First-principles data

Calculations on a surface Hf atom (bonded to 6 O, and to F of the adsorbate; 1.2 Å below the adsorbate-free surface's top heavy atom) beside reacted XeF2 (split into Xe (on Hf) and 2 × F (on Hf)) on bare monoclinic HfO2(001) (coverage 0.95 per nm²) with r²SCAN+rVV10 (remark: the surface is metastable, as it has a lower form; other products may be lower) yield a Hf-O bond length (min) of 1.96 Å, a distance from Hf to its farthest bonded O neighbor of 2.50 Å and a Hf–F bond length to the adsorbate of 2.10 Å.